Computed values

WCu3As2 in P-4m2 by PET-OMat-S (machine-learned potential) -> lowest optical phonon at the zone centre (negative if imaginary) 65.62 cm⁻¹